DFT results

[HSE06 on r²SCAN geometries] amorphous In-Ga-Zn oxide (In:Ga:Zn = 2:1:3), Zn atom (bonded to 3 O at 1.81 to 2.02 Å), defect-free, quenched sample 5 (remark: such values missed their lab check; a learned potential made the glass): quadrupole coupling C_Q of ⁶⁷Zn = 52.3 MHz
[HSE06] HfO2 (space group Pca21), F on O's site next to Zr on Hf's site, charge 0, spin 1/2, on the O site with 3 Hf at a mean 2.10 Å, about C1 symmetry, nucleus: Hf with 7 O at 2.06 to 2.25 Å, 3.22 Å from the atom with the most spin (remark: hardly checked against measurements for such a metal; the electron may be partly the host's own; the isotropic part lacks core polarization): isotropic ¹⁷⁷Hf hyperfine coupling a = -10.0 MHz, axial ¹⁷⁷Hf hyperfine coupling b (A∥ = a + 2b) = 3.30 MHz
[r²SCAN on r²SCAN+rVV10 geometries] Zn-doped γ-InSe (space group R3m), 3.12% Zn on the In sublattice, 5.3×10²⁰ cm⁻³, bulk layered, fixed cell of the undoped crystal (r2SCAN+rVV10), periodic neutral dopants, lower-half site (along z) with 3 Se and 1 In nearest neighbors, 3m site, SOC excluded (remark: not checked against measurements; another form is close in energy, and other methods may prefer it): band velocity relative to the undoped band's (corrected for the array's band folding, at the Fermi surface) = 0.98, spectral weight kept by the unfolded band (at the Fermi surface) = 80 %, share of the band on Zn (at the Fermi surface) = 3.5 %, share of the band on the replaced atom before doping (at the Fermi surface) = 0.9 %
[PBEsol on HSE06 geometries] diamond cubic elemental silicon, chromium–zinc complex (Cr_i–Zn_Si), charge -1, spin 5/2, about C3v symmetry, nucleus: Cr with 1 Zn at 2.48 Å and 9 Si at 2.51 to 2.78 Å, part of the defect and with the most spin (remark: not checked against measurements): quadrupole coupling eQVzz/h of ⁵³Cr = 4.39 MHz
[B3LYP-D4/C-PCM with no outer waters] aqueous [Sn(C6H4O2)(OH)4]²⁻, octahedral, singlet, ligand bound by 2 phenolic O; ligand, in any protonation state: catecholate: highest harmonic wavenumber = 3803 cm-1
[r2SCAN] (V, N)-codoped ZrO2 in the antipolar Pbca structure (6.25% cation and 3.12% anion substitution, respectively), 0 GPa, Zr30V2O62N2 quasirandom supercell, single configuration (remark: not checked against measurements): shortest edge of the pseudocubic cell = 5.029 Å, middle edge of the pseudocubic cell = 5.088 Å, longest edge of the pseudocubic cell = 5.251 Å
[r²SCAN+rVV10 on r²SCAN geometries] titanium trialuminide (TiAl3) (space group I4/mmm), cleavage fracture on (101) planes, D0₂₂, 0.87 Å interlayer spacing across the cut, pure-Al outer layer on each face (remark: not checked against measurements; r2SCAN probably overstates the clean faces' magnetism): relaxed work of separation (both faces together, in the 1×1 cell) = 4.34 J/m², rigid work of separation (both faces together, unrelaxed) = 4.52 J/m², peak traction (in rigid separation, estimated at r2SCAN's peak opening) = 25.7 GPa
[r²SCAN+rVV10] one N2 molecule on free-standing graphene with a hexagonal pore made by removing one C6 ring, physically adsorbed (remark: the molecule can also react with the sheet): distance of its centre of mass from the sheet's mid-plane = 2.39 Å, lateral distance of its centre of mass from the defect's centre = 0.07 Å, acute angle between the molecule's axis and the sheet's normal = 89 degrees, Bader charge of the molecule = -0.01 e, shortest distance from the molecule's N to the sheet's C = 3.37 Å, N-N bond length in the molecule = 1.099 Å
[TASK] O vacancy with added F near the interface of nitrided SiO2 on the polar faces of 4H-SiC, interface 1, 4H-SiC(0001) (Si face) against nitrided a-SiO2, site 0.9 Å into the SiO2 (remark: one site in one model; shallow levels aren't counted): stable charge with the Fermi level at the VBM of 4H-SiC = 1 e, stable charge with the Fermi level at the CBM of 4H-SiC = -1 e
[HSE06 at r²SCAN's lattice] zinc-blende gallium monoarsenide, hydrogen–boron complex (H_i–B_Ga), charge state -1, C_3v symmetry: bond length B-H (at the defect, 64-site cell, one k-point) = 1.208 Å
[HSE06] β-gallium sesquioxide (space group C2/m), lithium–nitrogen complex (Li_i–N_O), charge +1, spin 1/2, on the O site with 3 Ga at a mean 1.87 Å, about C1 symmetry, nucleus: N with 3 Ga at 1.89 to 1.95 Å, part of the defect and with the most spin: principal ¹⁴N hyperfine value (smallest in size) = -6.81 MHz, principal ¹⁴N hyperfine value (middle in size) = -6.92 MHz, principal ¹⁴N hyperfine value (largest in size) = 118 MHz, core-polarization part of the isotropic ¹⁴N hyperfine coupling = -41.8 MHz
[PBEsol ΔSCF on r²SCAN+rVV10 geometries] clean Ni(111) surface, Co atom (in C6H5CoO; bonded to 6 C, and to 2 Ni of the surface) of the adsorbed product of the step CoCp(CO)2 → Co(C5H5)(CO)* + CO*, surface coverage 1.20 nm⁻² (remark: its lab check passed, but had no case like this; its calibration, in a metal, may not carry over; the product may have lower forms; about the mean of a spin-split line; less sure for a transition metal in a compound): core-level Co 2p3/2 binding energy (from the Fermi level, calibrated to one measured line) = 778.62 eV
[DD-RSH-CAM + a hydrogenic model with r²SCAN's band mass] Al2SbAs (space group P-4m2), sulfur dopant on an antimony site (S_Sb), ordered alloy (remark: spin-orbit coupling matters here, and is left out; this method missed its lab check): transition level above valence band (+1/0) = 1.40 eV, transition level below conduction band (+1/0) = 0.02 eV
[PBEsol] clean AlAs (110), band of the C-C stretch of CH3 bonded to C (mixed with the rock of CH3 bonded to C; the higher in wavenumber of 2 such; 2 modes per cell) at the reacting site after the step AsH2C(CH3)3(g) → AsHC(CH3)3* + H* (at two bonded surface atoms (bare Al and bare As)), 1.4 nm² surface cell (remark: not checked against measurements; the product may have lower forms; rough, from few k-points): infrared intensity (per cell, summed over both in-plane directions) = 6.9 km/mol
[r2SCAN] In-Ga-Zn oxide (amorphous, 3:2:1 metal atomic ratio), O atom (bonded to 1 In and 2 Ga; 2.65 Å from the defect) at an O vacancy (charge 0; the missing O was bonded to 1 In, 1 Ga and 2 Zn; nearest metals In at 1.7 Å, Zn at 1.9 Å, Zn at 2.2 Å, Ga at 2.6 Å and In at 3.6 Å) (remark: such values missed their lab check; a learned potential made the glass; includes a lasting rearrangement of the glass; the sign means little, as η is near 1): quadrupole coupling C_Q of ¹⁷O = -4.78 MHz, field-gradient asymmetry η = 0.98
[ωB97X-D3(BJ)] the gas-phase protolysis ScBr3 + PH3 → Sc(PH2)Br2 + HBr: Sc-P distance (new bond in the first product) = 2.48 Å, Sc-P Mayer bond order (new bond in the first product) = 1.09, Hirshfeld charge on the Sc in the first product = 0.58 e, H-Br distance (new bond in the second product) = 1.42 Å, H-Br Mayer bond order (new bond in the second product) = 0.99
[RPBE//rev-vdW-DF2] adsorbed MoF5 on Mo(110) with preadsorbed F at 10.7 atoms/nm², supercell area of 1.12 nm² (remark: the same calculation in rev-vdW-DF2 missed its lab check on clean surfaces; the layer rearranges into a higher form than its reference, and a lower one may exist; an adsorbed state may be short-lived; it may split as it lands; the layer has a lower arrangement that the search missed): adsorption energy (negative if bound) = -0.75 eV, change in adsorption energy from the clean surface (positive if weaker) = 1.87 eV
[ωB97M-V/C-PCM//B3LYP-D4] the aqueous cleavage of the Si-H bond of Si(SiH3)F2-H (a cluster model of silicon) by acid hydrolysis with H3O⁺, 3 further explicit waters, etchant at 1 mol/L, associative path (remark: this method missed its lab check; no saddle was found, so a constrained structure stands in for it; probably too high, as the hydronium must stay beside the bond): Gibbs energy of the first transition state relative to the separated reactants (Si-O forms, 25 °C) = 64.7 kJ/mol
[rev-vdW-DF2] reaction Al(EtCp)Cl* → Al(EtCp)* + Cl* on Al-terminated NiAl(100) (remark: this method missed its lab check; an adsorbate's ring lies on the surface, and has nearly left its metal): activation barrier from the adsorbed reactant = 0.40 eV
[rev-vdW-DF2] reaction H2* → 2 H* on Si-terminated PtSi(011) (axes b < a < c) precovered with 15.8 Si per nm², supercell area of 1.58 nm² (remark: this method missed its lab check on clean surfaces' barriers; the surface itself rearranges; the layer rearranges into a lower form than its reference; an adsorbed state may be short-lived; the search may have missed a lower arrangement of the layer): reverse activation barrier from the separately adsorbed products = 1.88 eV
[r²SCAN+rVV10] clean Ru(0001) surface, band of the torsion of CH3 bonded to two Ru (one mode per cell) at the reacting site after the step AlMe3 → AlMe2* + Me*, 1.0 nm² surface cell (remark: such values missed their lab check in r2SCAN+rVV10; the product may have lower forms): harmonic wavenumber = 333 cm-1, harmonic wavenumber with D in place of H = 244 cm-1
[r²SCAN+rVV10] Ge(100)-(2×1), with one F on each dimer atom, etch step (*Ge)2(*GeF)GeF + NH3(g) → (*Ge)2(*GeF)Ge(NH2) + HF(g) (NH3 replacing F), 1.28 nm² cell (remark: this method missed its lab check on barriers; a lower path may exist): activation barrier (from the adsorbed state) = 0.45 eV, transition-state energy (relative to the separated reactants) = -0.49 eV, reverse barrier (from an intermediate) = 0.20 eV, overall barrier (largest rise from any state to a later one, desorption included) = 1.18 eV
[PW6B95-D3(BJ)//ωB97X-D3(BJ)] gas-phase ligand exchange MgCp2 + Al(CH3)3 → Mg(CH3)Cp + Al(CH3)2Cp (remark: not checked against measurements): reaction enthalpy at 298 K = 72.0 kJ/mol
[HSE06-D3(BJ) on r²SCAN+rVV10 geometries] single-layer SnS2 stacked on polar single-layer CuGaP2Se6, polar dipole away from SnS2 → toward SnS2, √3×√3 on 1×1 rotated 30°, polar layer strained (remark: not checked against measurements): change in the electrostatic potential step (vacuum above minus below) = 0.655 V
[r2SCAN] ordinary Si-N bond near the interface of Si3N4 with Si(001), 0.5 Å into the Si from interface 1, total charge 0, reaction: among the atoms of Si-N + HF, a step that breaks F-H and forms Si-F and N-H (remark: one path at one site in one model; a more direct path may be much lower; not checked against measurements): forward barrier = 0.56 eV, reverse barrier = 0.69 eV
[LAK on r²SCAN geometries] Ga-Zn-O in the amorphous phase (Ga:Zn at. ratio 5:1), O atom (bonded to 2 Ga and 1 Zn; 2.77 Å from the defect) at an O vacancy holding two H (charge 0; as two H on metals; the missing O was bonded to 3 Ga; nearest metals Ga at 1.9 Å, Ga at 2.1 Å, Ga at 2.6 Å, Ga at 3.0 Å and Ga at 3.4 Å) (remark: such values missed their lab check; a learned potential made the glass; the sign means little, as η is near 1): quadrupole coupling C_Q of ¹⁷O = -5.05 MHz
[r2SCAN] amorphous In2O3, O atom (bonded to 4 In; 2.81 Å from the defect) at an O vacancy (charge +2; the missing O was bonded to 3 In; nearest metals In at 2.1 Å, In at 2.2 Å, In at 2.5 Å, In at 3.4 Å and In at 3.8 Å) (remark: not checked against measurements; a learned potential made the glass; without the cell's charged background, about 0.2 eV higher per unit of positive charge; with the core hole its sign may differ): initial-state O 1s binding-energy shift (relative to its element's mean in the defect-free film) = -0.08 eV, initial-state O 1s binding-energy shift (relative to the same atom without the defect) = 0.16 eV
[r2SCAN] ruthenium monoaluminide (RuAl) (space group Pm-3m), bismuth diffusing by the vacancy mechanism, substituting for Al, as a complex with a vacant Al site (remark: a structure wasn't relaxed in its final electronic state; in the lowest pair an atom of Ru has filled the Al vacancy and left its own site empty): Bader charge of Bi (in the lowest state) = 0.24 e, magnetic moment of Bi (in the lowest state) = 0 μB, relaxation volume (in the lowest state) = 8.3 Å³, shortest Bi-Ru distance (in the lowest state) = 2.62 Å, shortest Bi-Al distance (in the lowest state) = 2.99 Å
[r2SCAN] α-quartz SiO2 (space group P3221), Sn on Si's site next to interstitial H, in its lowest form at each charge (remark: depends on the cell's size; not checked against measurements): relaxation volume (charge -1, Fermi level at the valence band top) = 44.9 Å³, relaxation volume (charge -1, Fermi level at the conduction band bottom) = 30.0 Å³, slope of the formation energy with tensile biaxial strain in the (001) plane (charge -1, Fermi level at the valence band top) = -178 meV/%, slope of the formation energy with tensile strain under uniaxial stress along [100] (charge -1, Fermi level at the valence band top, minimum over orientations) = -107 meV/%, slope of the formation energy with tensile strain under uniaxial stress along [100] (charge -1, Fermi level at the valence band top, maximum over orientations) = -20 meV/%
[r²SCAN on r²SCAN+rVV10 geometries] clean (100) surface of TiN, Cl atom (bonded to Ti of the surface; one of 2 alike) of reacted GaCl3 (split into ClGa (on Ti) and 2 × Cl (on Ti)), surface coverage 0.86 nm⁻² (remark: other products may be lower): Bader charge of Cl (ground state) = -0.71 e, Bader charge of Cl (with the core hole, counting its charge) = -0.04 e, adsorbate's gain of Bader electrons with the core hole (which overstates the charge transfer) = 0.36
[PBEsol ΔSCF on r²SCAN geometries] amorphous Al2O3 capacitor with TaN(001) electrodes, Ta atom (bonded to 5 N at 2.15 to 2.30 Å and 1 Al at 2.71 Å; in the electrode's outer plane) in a stack (remark: atoms' shifts narrowly missed their lab check; one small model of the interface; the stack has a lower, rebuilt form): difference of the Ta 4f binding energy from that of gaseous TaF5 (the solid's counted from the Fermi level, and the gas's from the vacuum level) = -11.58 eV, core-level Ta 4f binding-energy shift (relative to the mean line inside the electrode) = -0.24 eV, initial-state part of the Ta 4f shift (relative to the mean line inside the electrode) = -0.29 eV, final-state (screening) part of the Ta 4f shift (relative to the mean line inside the electrode) = 0.05 eV
[r²SCAN+rVV10 on rescaled rev-vdW-DF2 geometries] Co/Si-terminated CoSi2(110) with O in a subsurface interstitial position, O coverage 4.9 atoms/nm² (4 per cell), most weakly bound atom at its most stable site 2.15–4.3 Å below the surface, the rest staying adsorbed (remark: the same calculation in rev-vdW-DF2 missed its lab check on pure metals): energy relative to O on the surface = 2.33 eV